We ran transition-state theory on ωB97M-V//r2SCAN+rVV10 on HfCl4 adsorbed on a full inhibitor layer of pivalic acid (bound by tBuCOOH + OH* → C5H9O2* + H2O; 3.3 per nm²) on non-crystalline HfO2 with 6.7 surface OH groups per square nanometer (1.19 nm² cell, gas at 10 Pa) (remark: not checked against measurements; it binds more strongly between the inhibitors; one patch of a glass that a learned potential made; rates may be too high at low temperature; with estimated vibrations) and found that its common logarithm of the fraction of sites occupied by the intact molecule at equilibrium at 250 °C, disregarding reactions is -8.3.

When dicobalt hexacarbonyl tert-butylacetylene adsorbed on a full inhibitor layer of (dimethylamino)trimethylsilane (bound by SiMe3(NMe2) + H* → SiC3H9* + C2H7N; 0.7 per nm²) on methylated a-SiO2 slab modeling SiOCH, bearing 2.8 Si-CH3 groups and 1.4 OH groups per nm² (1.45 nm² cell, gas at 10 Pa) is calculated with transition-state theory on HSE06-D3(BJ)//r2SCAN+rVV10 (remark: not checked against measurements; one patch of a glass that a learned potential made; the slab may have a lower form; with estimated vibrations), the common logarithm of the fraction of sites occupied by the intact molecule at equilibrium at 250 °C, disregarding reactions is -7.8.

We ran transition-state theory on r2SCAN+rVV10 on tricarbonyl(trimethylenemethane)ruthenium adsorbed on a full inhibitor layer of butylsilane (bound by SiH3(nBu) → SiC4H10* + H2; 6.3 per nm²) on Ru(0001) (clean surface) (1.57 nm² cell, gas at 10 Pa) (remark: not checked against measurements; the reference layer relaxed to a lower form; with estimated vibrations) and found that its common logarithm of the fraction of sites occupied by the intact molecule at equilibrium at 250 °C, disregarding reactions is -10.7.

When MoO2Br2 adsorbed on a full inhibitor layer of butanethiol (bound by BuSH → C4H9S* + ½ H2; 5.9 per nm²) on Mo(110) (clean surface) (1.54 nm² cell, gas at 10 Pa) is calculated with transition-state theory on r2SCAN+rVV10 (remark: not checked against measurements; it binds more strongly between the inhibitors; rates may be too high at low temperature; the adsorbed precursor is ionized, so this holds only at about one per cell; with estimated vibrations), the common logarithm of the fraction of sites occupied by the intact molecule at equilibrium at 400 °C, disregarding reactions is -7.8.

When HfCl4 adsorbed on a full inhibitor layer of (dimethylamino)trimethylsilane (bound by SiMe3(NMe2) → SiMe3(NMe2)*; 0.9 per nm²) on F-terminated amorphous Al2O3 (7.2 F nm⁻²) (1.11 nm² cell, gas at 10 Pa) is calculated with transition-state theory on ωB97M-V//r2SCAN+rVV10 (remark: not checked against measurements; one patch of a glass that a learned potential made; the slab has a lower form; with estimated vibrations), the common logarithm of the fraction of sites occupied by the intact molecule at equilibrium at 250 °C, disregarding reactions is -0.1.

We ran transition-state theory on optB88-vdW//r2SCAN+rVV10 on H2O adsorbed on a full inhibitor layer of isopropanol (bound by iPrOH → C3H7O* + ½ H2; 4.0 per nm²) on W(110) (clean surface) (1.48 nm² cell, gas at 10 Pa) (remark: r2SCAN+rVV10 missed its lab check on layers' densities and losses; includes a rearrangement of the surface) and found that its common logarithm of the fraction of sites occupied by the intact molecule at equilibrium at 250 °C, disregarding reactions is -8.0.

When tricarbonyl(trimethylenemethane)ruthenium adsorbed on a full inhibitor layer of acetone (bound by acetone → C3H5O* + ½ H2; 3.4 per nm²) on clean TiN(100) (1.78 nm² cell, gas at 10 Pa) is calculated with transition-state theory on rev-vdW-DF2//r2SCAN+rVV10 (remark: not checked against measurements; its electronic state is in doubt; with estimated vibrations), the common logarithm of the fraction of sites occupied by the intact molecule at equilibrium at 250 °C, disregarding reactions is -11.2.

We ran transition-state theory on rev-vdW-DF2//r2SCAN+rVV10 on tricarbonyl(trimethylenemethane)ruthenium adsorbed on a full inhibitor layer of octylphosphonic acid (bound by OctPO3H2 + NH2* → PC8H18O3* + NH3; 4.3 per nm²), less one molecule per cell, on amorphous Si3N4, surface groups: 4.3 NH2/nm² + 4.3 NH/nm² (1.16 nm² cell, gas at 10 Pa) (remark: not checked against measurements; energies may be too low, as the slab itself rearranged; one patch of a glass that a learned potential made; the reference layer relaxed to a lower form; the slab has a lower form; with estimated vibrations) and found that its common logarithm of the fraction of sites occupied by the intact molecule at equilibrium at 250 °C, disregarding reactions is -8.4.

When bis(cyclopentadienyl)ruthenium adsorbed on 2×1 reconstruction of Si(100) with one OH and one H coadsorbed on each dimer and OH at the same end of every dimer in a row (1.18 nm² cell, gas at 10 Pa) is calculated with transition-state theory on r2SCAN+rVV10 (remark: not checked against measurements), the common logarithm of the fraction of sites occupied by the intact molecule at equilibrium at 250 °C, disregarding reactions is -5.2.

When bis(ethylbenzene)molybdenum adsorbed on bare Cu(111) (1.48 nm² cell, gas at 10 Pa) is calculated with transition-state theory on optB88-vdW//r2SCAN+rVV10 (remark: not checked against measurements; a structure isn't fully relaxed; crowded by its periodic images; the adsorbed molecule is an ion), the common logarithm of the fraction of sites occupied by the intact molecule at equilibrium at 250 °C, disregarding reactions is -0.1.

We ran transition-state theory on rev-vdW-DF2//r2SCAN+rVV10 on H2 adsorbed on amorphous WO3 with 4.1 OH per nm² (a model of tungsten's native oxide), carrying the product of Mo(C6H6)2 → Mo(C6H6)* + C6H6 (1.46 nm² cell, gas at 10 Pa) (remark: not checked against measurements; one patch of a glass that a learned potential made; the precursor's own reaction is doubtful) and found that its common logarithm of the fraction of sites occupied by the intact molecule at equilibrium at 250 °C, disregarding reactions is -7.9.

We ran transition-state theory on r2SCAN+rVV10 on H2 adsorbed on amorphous Ta2O5 with adsorbed O-Mo(PhEt)(PhEt·H)* (OH density 4.7 per nm²) from the addition of bis(ethylbenzene)molybdenum to O-H* with no gas-phase byproduct (1.27 nm² cell, gas at 10 Pa) (remark: not checked against measurements; includes a rearrangement of the surface; one patch of a glass that a learned potential made; the precursor's own reaction is doubtful; the slab has a lower form) and found that its common logarithm of the fraction of sites occupied by the intact molecule at equilibrium at 250 °C, disregarding reactions is -6.8.